{"formula": "Y3Ge2", "sg": "No. 127", "xc": "vdW-DF3-opt1", "remark": "doubtful: it includes the strain energy of another functional's geometry", "formation energy [eV/atom]": -0.86}
{"formula": "WSnO4", "sg": "No. 198", "xc": "PBEsol", "formation energy [eV/atom]": -1.89, "measured": "WSnO4 (phase not stated): formation enthalpy -1163 kJ/mol (298 K)"}